Calculations on the reaction GeH4(g) → GeH3* + H* (dissociative adsorption) at the two atoms of one dimer (bare Si and bare Si) on 2×1-reconstructed clean Si(001) (surface cell area 2.36 nm²) with r²SCAN+rVV10 (remark: this method missed its lab check on barriers) yield an activation barrier (from the adsorbed state) of 0.32 eV, a transition-state energy (relative to the separated reactants) of -0.13 eV and a reverse barrier of 2.23 eV.